AuCu₂Sn₃ [P1̄], neutral Nᵢ center, 24 atoms per supercell by PBEsol -> largest displacement magnitude among host-lattice atoms 0.394 angstrom
CrB-type YbSi, neutral Arᵢ center, 32 atoms per supercell by r2SCAN -> largest displacement magnitude among host-lattice atoms 0.229 angstrom
ScAl₃C₃ [P6₃/mmc], neutral Hᵢ center, 56 atoms per supercell by PBE -> largest displacement magnitude among host-lattice atoms 0.381 angstrom
ordered W₀.₇₅Mo₀.₂₅Se₁.₅Te₀.₅ [P6̄m2], neutral Wᵢ center, 36 atoms per supercell by rev-vdW-DF2 (remark: doubtful: the cells may differ in a second way, such as a distortion that only some of them made, so their differences needn't come from the stated change) -> largest displacement magnitude among host-lattice atoms 1.827 angstrom
CsBaSb4 [Pm], neutral B interstitial, 36-atom cell by PBE -> largest displacement magnitude among host-lattice atoms 0.957 angstrom
GaAlNAs [P3m1], neutral V_Al center (next to 1 N), 32 atoms per supercell by PBEsol -> largest displacement magnitude among host-lattice atoms 0.397 angstrom
ordered Sb₂Se₀.₅Te₂.₅ [C2/m], neutral Sbᵢ center, 30 atoms per supercell by PBE+D3(BJ) -> largest displacement magnitude among host-lattice atoms 0.375 angstrom
RbW2O6 [Fm-3m], neutral W interstitial, 36-atom cell by PBEsol -> largest displacement magnitude among host-lattice atoms 0.151 angstrom
ordered PtGe₀.₂₅Si₀.₇₅ [Pmc2₁], neutral Nᵢ center, 32 atoms per supercell by PBEsol -> largest displacement magnitude among host-lattice atoms 0.652 angstrom
rutile stannic oxide, neutral Hᵢ center, 24 atoms per supercell by PBEsol -> largest displacement magnitude among host-lattice atoms 0.388 angstrom
ordered Hf₀.₅Zr₀.₁₂₅Ti₀.₃₇₅S₂ [P3̄m1], neutral Hfᵢ center, 24 atoms per supercell by PBE+D3(BJ) -> largest displacement magnitude among host-lattice atoms 2.635 angstrom
marcasite-type FeSe2 [Pnnm], neutral Cu interstitial, 24-atom cell by PBE (remark: doubtful) -> largest displacement magnitude among host-lattice atoms 0.174 angstrom
InGa₃Al₂N₆ [P3m1], neutral Hᵢ center, 36 atoms per supercell by PBE -> largest displacement magnitude among host-lattice atoms 0.278 angstrom
ZnCr2O4 [I41/amd], neutral O interstitial, 28-atom cell by r2SCAN -> largest displacement magnitude among host-lattice atoms 0.683 angstrom
cubic tricobalt tetraoxide, neutral Nᵢ center, 28 atoms per supercell by PBE -> largest displacement magnitude among host-lattice atoms 0.797 angstrom
bismuth telluride chloride (BiTeCl) [P6₃mc], neutral Clᵢ center, +1.6% biaxial strain in the (0001) plane of the ordered structure, 24-atom supercell by PBE+D3(BJ) -> largest displacement magnitude among host-lattice atoms 0.601 angstrom
ordered Mg₀.₅Zn₀.₅Al₂O₄ [F4̄3m], neutral Oᵢ center, 28 atoms per supercell by PBE -> largest displacement magnitude among host-lattice atoms 0.871 angstrom
ZnAlInSe₄ [I4̄], neutral Cuᵢ center, 35 atoms per supercell by r2SCAN -> largest displacement magnitude among host-lattice atoms 0.093 angstrom
Y3ScIn2N6 [Pmmm], neutral N interstitial, 24-atom cell by r2SCAN -> largest displacement magnitude among host-lattice atoms 0.641 angstrom
ordered In₀.₅Al₀.₅Sb [R3m], neutral Inᵢ center, 28 atoms per supercell by r2SCAN -> largest displacement magnitude among host-lattice atoms 0.285 angstrom
MgGeCS [Pmm2], neutral Ge vacancy, 32-atom cell by r2SCAN -> largest displacement magnitude among host-lattice atoms 0.330 angstrom
AlIn₃NSb₃ [R3m], neutral In_Al center, +1.2% biaxial strain in the (0001) plane of the ordered structure, 32-atom supercell by PBEsol -> largest displacement magnitude among host-lattice atoms 0.272 angstrom
ordered Hf₀.₇₅Ti₀.₂₅N [I4/mmm], neutral Cᵢ center, 32 atoms per supercell by PBE -> largest displacement magnitude among host-lattice atoms 0.854 angstrom
indium metal (In) [R3̄m], neutral Bᵢ center, 27 atoms per supercell by PBE -> largest displacement magnitude among host-lattice atoms 0.088 angstrom